Task: estimate the r2SCAN+SOC result for a neutral vacant Al site in AlO₄Pt in I4₁md, #109 (24-atom cell).
Answer: D(E) averaged from about 0.4 eV below to about 0.4 eV above EF 0.544 states/eV per atom

Task: estimate the HSE result for LaIrCoP2 in I-4m2.
Answer: D(E) averaged from about 0.4 eV below to about 0.4 eV above EF 0.327 states/eV per atom

Task: estimate the LDA result for the (10-10) surface of Rb2LiCrI6 in P-3m1 (20.5 Å film).
Answer: highest spin moment of any atom 2.834 μB

Q: What does r2SCAN+D4 give for Cu3Al in P3m1?
A: The formation enthalpy is -0.04 eV per atom.
In experiments on Cu3Al (phase not stated), the formation enthalpy is -16.8 kcal/mol (298 K).

Task: estimate the GGA-PBEsol result for ordered Zr₀.₅Ti₀.₅B₂ in P6/mmm, #191.
Answer: D(E) averaged from about 0.2 eV below to about 0.2 eV above EF 0.124 states/eV per atom

Task: estimate the AM05+SOC result for Fe substituting for Ag in L12 Pt3Ag in Pm-3m (1 in 8).
Answer: D(E) averaged from about 0.4 eV below to about 0.4 eV above EF 0.961 states/eV per atom, M_tot per cell 4.15 μB, highest spin moment of any atom 3.190 μB and largest magnitude of the atomic orbital moment μL 0.029 μB

Task: estimate the GGA-PBEsol result for SrCaTi2F12 in R-3m (remark: doubtful).
Answer: harmonic average of the effective mass of holes over crystal directions 3.103 m_e

Task: estimate the PET-OMat-S (machine-learned potential) result for Fe₄Ni₇Pd in P1̄, #2.
Answer: mean atomic volume 11.5 Å3/atom

Task: estimate the r2SCAN+rVV10 result for a neutral vacant Zr site in Al₃CoCu₂Sc₂Zr in Amm2, #38 (36-atom cell, from the pure elements) (remark: doubtful: it includes the strain energy of another functional's geometry).
Answer: formation energy 3.74 eV

Task: estimate the PET-MAD-S 1.6 (machine-learned potential) result for Hf₃NSi in Cmcm, #63 (remark: without LO-TO splitting).
Answer: highest Γ-point phonon frequency 575 cm⁻¹

Task: estimate the r²SCAN result for As replacing Sn (site 2 of 2) in ordered Sn₀.₂₅Si₀.₇₅ in P3m1, #156 (1 in 8).
Answer: D(E) averaged from about 0.4 eV below to about 0.4 eV above EF 0.152 states/eV per atom

Q: What does HSE give for KSrBrI2 in Cmcm?
A: The computed maximum gap around the Fermi energy is 4.684 eV and the computed HOMO-LUMO energy gap ΔEHL is 4.684 eV.

Q: What does TM give for a slab model of the (110) surface of ordered InP₀.₅Sb₀.₅ (about 9 Å thick, with As for the outermost P)?
A: The valence band maximum below the vacuum level is 4.81 eV.

Q: What does LDA give for the (112̄0) BiCl₆Li₂Rb surface in R3̄, #148 (6.6 Å film) (remark: doubtful: the cells may differ in a second way, such as a distortion that only some of them made, so their differences needn't come from the stated change)?
A: The E_vac − E_CBM is 3.76 eV.

Task: estimate the LDA result for the (110) Co₃Ni₂Si₅ surface in P4/mmm, #123 (5.9 Å film).
Answer: computed band-gap energy 0.00 eV

Task: estimate the HSE result for Ni3Cu2Ga in Cmmm.
Answer: D(E) averaged from about 0.2 eV below to about 0.2 eV above EF 0.360 states/eV per atom

Q: What does PET-OMat-S (machine-learned potential) give for the (110) NbPdTi₂ surface in P4/mmm, #123 (6.7 Å film)?
A: The surface energy per unit area is 1.76 J m-2.

Task: estimate the r²SCAN result for ZrRh2 in Pnma (remark: doubtful: it includes the strain energy of another functional's geometry).
Answer: formation enthalpy -0.79 eV per atom

Q: What does HSE give for the (100) Pb₃SSe₄Sn₂ surface in I4/mmm, #139 (8.5 Å film)?
A: The E_vac − E_CBM is 3.39 eV.

Task: estimate the HSE result for the (110) Cu₂PdSc₈ surface in C2/m, #12 (4.5 Å film).
Answer: computed band-gap energy 0.00 eV

Q: What does r²SCAN give for ordered Sc₀.₂₅In₀.₅Ga₀.₂₅N in R3m, #160?
A: The unit-cell edge length a is 3.202 Å and the c is 31.07 Å.

Task: estimate the rMGGAC result for a two-dimensional (2D) nanosheet of ordered Hf₀.₇₅Zr₀.₂₅S₂ in R3̄m, #166 (2 layers).
Answer: valence band maximum below the vacuum level 6.97 eV

Task: estimate the r²SCAN result for Mg4HfZr3Cu3AgIn4 in R3m.
Answer: mixing enthalpy with respect to P4̄3m Mg₄Hf₄Cu₃AgIn₄ and P4̄3m Mg₄Zr₄Cu₃AgIn₄ -1.421 meV atom⁻¹

Q: What does GGA-PBEsol give for the (001) surface of TaNb2Ge6 in C222 (6.7 Å film)?
A: The surface energy per unit area is 2.02 J m-2.

Task: estimate the r²SCAN result for BaLaO₆Ti₂ in P4/mmm, #123.
Answer: mean atomic volume 12.5 Å3/atom

Q: What does r²SCAN give for Cl replacing Te in Hg₃Se₂Te in Cc, #9 (1 in 6)?
A: The substitution energy is -0.37 eV.

Q: What does HSE give for a neutral In vacancy (site 2 of 2) in In3Ga2N5 in Imm2 (30-atom cell, from the pure elements)?
A: The formation energy is 6.00 eV.

Q: What does HSE give for ordered Sn₀.₄₃₇₅Ge₀.₁₂₅Si₀.₄₃₇₅ in P2, #3?
A: The D(E) averaged from about 0.4 eV below to about 0.4 eV above EF is 0.013 states/eV per atom.

Task: estimate the TASK result for the (010) Ca₂MgN₄W surface in Pmn2₁, #31 (12.8 Å film).
Answer: valence band maximum below the vacuum level 2.73 eV

Q: What does HSE give for Pd5Au in P4/mmm?
A: The D(E) averaged from about 0.4 eV below to about 0.4 eV above EF is 0.982 states/eV per atom.

Task: estimate the r²SCAN result for a neutral Ti vacancy (site 2 of 3) in Ti7MoC4 in R3m (24-atom cell, from the pure elements).
Answer: formation energy 4.35 eV

Q: What does rev-vdW-DF2 give for Si substituting for Ge in YPdZnGe2 in I-4m2 (1 in 10) (remark: doubtful: it includes the strain energy of another functional's geometry)?
A: The substitution energy is -0.30 eV.